| Compound | Space group | Functional | Result |
|---|---|---|---|
| monoclinic Na4Ni3FeO8 | C2/m | r2SCAN | theoretical electronic band gap 0.09 eV |
| rhombohedral HfVAl | R-3m | r2SCAN | max. atomic moment 1.11 μ_B; μ_0M_s 0.08 T; absolute value of the spin polarization at E_F 2 %; energy of the lowest non-ferromagnetic order relative to the ferromagnetic state -13 meV per magnetic atom |
| triclinic Pb3TiO5 | P1 | r2SCAN+rVV10 | ΔE_f -1.96 eV per atom |
| orthorhombic Ca2BeP2 | Ibam | LAK | magnetic moment per atom 0.00 μ_B/atom |
| rhombohedral CsNbF6 | R-3 | r2SCAN0 | theoretical electronic band gap 9.08 eV |
| TlMoCl6 | P-31m | r2SCAN+U+rVV10 | ΔE_f -1.02 eV per atom |
| LiInSe2 | Pna21 | r2SCAN | ΔE_f -1.05 eV per atom |
| hexagonal MnNi6Ge6 | P6/mmm | r2SCAN | magnetic moment per atom 0.00 μ_B/atom |
| Tl2MoF6 | I4/mmm | r2SCAN+U | ΔE_f -2.44 eV per atom |
| cubic ZrNCl | P213 | r2SCAN+rVV10 | ΔE_f -1.89 eV per atom |
| orthorhombic RbCuSb2Se3S | Cmcm | r2SCAN+rVV10 | atomic volume 25.8 Å³ per atom |
| Ni3Be4B3 | P63mc | PBE | ΔE_f -0.18 eV per atom |